DFT results

rearranged clean β-Ga₂O₃(010) + 2.9 adsorbed HBr per nm², reaction HBr(g) → HBr(surface, split or whole), surface area of 1.37 nm² per cell
functional: r²SCAN+rVV10
remark: not checked against measurements
mean reaction energy (from zero up to this coverage): -2.58 eV
mean reaction energy (from 0.7 per nm² up to this coverage): -2.58 eV

clean W(110), O atom (bonded to C, and to 2 W of the surface; one of 2 alike) of intact adsorbed tricarbonyl(2,3-dimethylbutadiene)ruthenium, 0.88 nm⁻² coverage
functional: RPBE ΔSCF on r²SCAN+rVV10 geometries
remark: its lab check passed, but had no case like this; at best metastable, as a reacted form is lower
core-level O 1s binding energy (from the Fermi level, calibrated to one measured line): 531.43 eV